| compound | system | method | remark | log10 k_fwd (s⁻¹) at 200 °C | log10 k_fwd (s⁻¹) at 300 °C | log10 k_fwd (s⁻¹) at 400 °C | log10 of the backward rate constant in site⁻¹ s⁻¹ at 300 °C and unit coverages |
|---|---|---|---|---|---|---|---|
| H2O2(ad) → 2 OH(ad) on Ir(111) (PF3 precoverage: 2.9 nm⁻²) | surface cell area 1.03 nm² | harmonic transition-state theory on rev-vdW-DF2 | this method missed its lab check on clean surfaces' barriers | 12.5 | 12.6 | 12.7 | -6.5 |